Within HSE06, the point defect v_Cu[0] (next to 6 Ag and 6 Cu) in Cu7Ag2 (P-31m, trigonal) (27-atom cell) is found to have a N(E) within ~0.4 eV of EF of 0.236 states/eV per atom.
Within HSE12s, a (010)-oriented surface of Co2Sc7S2 (Imm2, orthorhombic) (6.8 Å film) (remark: doubtful: it includes the strain energy of another functional's geometry) is found to have a surface energy γ of 1.9 J/m2.
The point defect v_Nb[0] in aluminum orthoniobate (AlNbO4) (C2/c, monoclinic) (24-atom cell) was studied in r2SCAN, where its mean outward relaxation of the nearest neighbours around the defect equals 0.218 angstrom and its maximum host-atom displacement Δr_max equals 0.378 angstrom.
A neutral F interstitial in RbLiSiF6 (P312) (27-atom cell) was studied in r2SCAN, where its net spin magnetisation per cell equals 1 μ_B and its maximum atom-resolved spin moment equals 0.866 μ_B.